Computed values

an unsupported 6-cation-layer HfO₂ (001) slab cleaved from the monoclinic P21/c phase (p(2×1), clean surfaces, 1 Y on Hf sites plus 1 H interstitial per 53 Å², dopants one cation layer below the surface) was studied in r²SCAN+rVV10 (remark: not checked against measurements; includes a move of the H to the surface), where its Y substitution energy, bixbyite Y₂O₃ and H₂O in, monoclinic HfO₂ out equals -0.876 eV per Y and its E_vac offset change vs. undoped film (dopant-side face − far face) equals -1.03 eV. a free-standing Hf₀.₅Zr₀.₅O₂ slab (parent phase: tetragonal P42/nmc, orientation: (101), cation layers: 6) (indexed on a 3.6 × 3.6 × 5.2 Å cell, Hf and Zr in alternate planes, bare, doped with 1 Y for Hf and 1 interstitial H per 45 Å² cell, dopants in the second cation layer) was studied in PBEsol on r²SCAN+rVV10 geometries (remark: not checked against measurements; the doped film is only metastable), where its Y substitution energy, bixbyite Y₂O₃ and H₂O in, monoclinic HfO₂ out equals -0.311 eV per Y and its E_vac offset change vs. undoped film (dopant-side face − far face) equals 0.02 eV. Within r²SCAN+rVV10, an unsupported 6-cation-layer ZrO₂ (1̄11) slab cleaved from the monoclinic P21/c phase (H₂O-covered faces (2 per face), doped with 2 Y on Zr sites and 1 O vacancy per 44 Å² cell, dopants at the film center) (remark: not checked against measurements) is found to have a dissolution energy of bixbyite Y₂O₃ with displaced host cations forming monoclinic ZrO₂ of 0.693 eV per Y.